Simulation summary

[rev-vdW-DF2] Ni in place of one Mo atom 1.7 Å below the Si-terminated hexagonal MoSi2(10-11) surface: Ni height above the topmost atoms of the clean surface = -2.04 Å, off-site displacement of Ni = 0.38 Å, Ni–Si nearest-neighbour distance = 2.35 Å, Bader net atomic charge Q(Ni) = -0.31 e, greatest distance moved by a host atom = 0.34 Å